Calculated properties

r2SCAN gives trirutile Al2TeO6 a high-frequency dielectric constant ε_∞ used in the polaron model of 3.54, a static dielectric constant ε_0 in the Fröhlich polaron model of 9.7 and a mean LO-phonon energy E_LO of 94 meV.

perturbation theory for the dielectric response (r²SCAN) predicts that Tl2VO4(AsO4) (Amm2) has a high-frequency dielectric constant ε_∞ used in the polaron model of 4.35.